First-principles data

Calculations on Tl3Y3USe8 (R-3m) with r2SCAN+rVV10 yield a principal component of the electric field gradient at the thallium site of -6.15 ×10²¹ V/m², a Tl quadrupolar asymmetry parameter ηQ of 0.11, a principal component of the electric field gradient at the yttrium site of 1.19 ×10²¹ V/m² and an Y quadrupolar asymmetry parameter ηQ of 0.25.
With DFT (r2SCAN), we obtain for HfPdPt2 intermetallic (P4/mmm) a principal component of the electric field gradient at the hafnium site of -4.40 ×10²¹ V/m², a Hf quadrupolar coupling magnitude of 358 MHz and a highest Hf NQR frequency of 76.8 MHz.